Computed values

DFT-HSE06 gives monoclinic C10H10Cu2O12 [P2_1/c] a calculated smallest direct gap of 3.74 eV.

DFT-r2SCAN gives orthorhombic AgCu3Y4 [Pmmm] a mean Bader atomic volume of yttrium of 16.9 Å^3, a mean Bader atomic volume of copper of 25.5 Å^3 and a mean Bader atomic volume of silver of 28.6 Å^3.

DFT-r2SCAN predicts that Sc2Co21B6 [Fm-3m] has a d(log moment)/d(log volume) of 1.19 and an incompressibility K of 207 GPa.

r2SCAN+rVV10 gives triclinic C4H5N3S [P-1] an electric field gradient (EFG) Vzz at sulfur nuclei of -22.0 ×10²¹ V/m², a ηQ(S) of 0.80, a S quadrupolar coupling magnitude of 37.0 MHz and a maximum sulfur nuclear quadrupole resonance (NQR) frequency of 20.4 MHz.